Calculated properties

| formula | case | functional | remark | result |
|---|---|---|---|---|
| amorphous SiO2 with an areal OH density of 4.1 groups/nm² | reaction O-H* + (O)2ZrCl2* → (O)3ZrCl* + HCl (later ligand exchange; following O-H* + ZrCl4 → O-ZrCl3* + HCl and then O-H* + O-ZrCl3* → (O)2ZrCl2* + HCl; the grafted Zr is bonded to two O and one OH of the surface), 1.45 nm² cell | rev-vdW-DF2//r2SCAN+rVV10 | r2SCAN+rVV10 missed its lab check on barriers; one patch of a glass that a learned potential made | activation energy 0.88 eV; backward barrier from the adsorbed products 0.27 eV; effective energy barrier including the desorption step (largest climb from any state to any later state) 1.17 eV |
| strained Si(001)-2x1:Cl (−1.5% in-plane, negative for compression) | reaction SiCl2(g) + Cl* → SiCl3* (insertion in a surface bond) at a surface Si atom, 2.29 nm² cell | HSE06-D3(BJ)//r2SCAN+rVV10 | not checked against measurements | activation barrier relative to the adsorbed state 0.38 eV; E_TS relative to separated reactants 0.00 eV; ΔE‡_rev 1.64 eV; overall energy barrier (largest rise from any state to a later one) 0.38 eV |